formula & space group & system & functional & remark & result \\
\hline
ZrSi2 & Cmcm & Be on Zr's site & RPBE on r²SCAN geometries & not checked against measurements & solution energy of Be relative to bulk Be and bulk Zr 4.02 eV \\
Ni3Si & Pm-3m & Ir on Si's site & PBEsol on r²SCAN geometries & not checked against measurements & solution energy of Ir relative to bulk Ir and bulk Si 3.20 eV \\
IrAl & Pm-3m & Na on Al's site & DFT (r2SCAN) & not checked against measurements; the ideal crystal is unstable in this method; may not be converged with the cell's size & solution energy of Na relative to bulk Na and bulk Al 1.90 eV \\
niobium boride (NbB$_{2}$) & P6/mmm & Re substitutional on Nb & optB86b-vdW on r²SCAN geometries & not checked against measurements & solution energy of Re relative to bulk Re and bulk Nb 2.94 eV \\
iridium oxide (IrO$_{2}$) & P4$_{2}$/mnm & Pd substitutional on O & DFT (r2SCAN) & not checked against measurements & solution energy of Pd relative to bulk Pd and O$_{2}$ 6.28 eV \\
molybdenum nitride (MoN) & Pnma & Li interstitial & DFT (r2SCAN) & not checked against measurements; the perfect host can distort, which makes this less sure & solution energy of Li relative to bulk Li 2.44 eV \\
Ti$_{3}$SiC$_{2}$ & P6$_{3}$/mmc & H at a vacancy trap on the Si sublattice, H coordination: 3 Ti, incl. E$_{f}$(V_Si) vs. elemental Si, H source: H$_{2}$ gas & r²SCAN+rVV10 on rescaled r²SCAN geometries & not checked against measurements & solution energy without ZPE correction 1.28 eV; heat of solution with the ZPE correction calculated in r2SCAN 1.35 eV \\
an extra Be atom in amorphous Ru80P20 & - & relaxed from the largest voids, mean over sites & DFT (r2SCAN) & not checked against measurements; a learned potential made the glass & solution energy referenced to bulk Be -0.63 eV; E$_{sol}$ at the TS of the minimum-barrier hop (vs. bulk Be) 0.50 eV \\